Computed values

Calculations on Hf₃SiO₈ (#121) with vdW-DF2 yield a volume of 11.2 Å³/atom. Calculations on RhAl₃ (#194) with DFT-HSE06 yield a calculated band-gap energy of 0.00 eV. With optPBE-vdW, we obtain for C₁₀H₁₆N₄O₄ (#14) (at 3 GPa) a calculated smallest valence-to-conduction band gap at the same k-point of 3.030 eV. With DFT-PBEsol, we obtain for ReIr3 (P63/mmc) an enthalpy of formation of -0.15 eV per atom.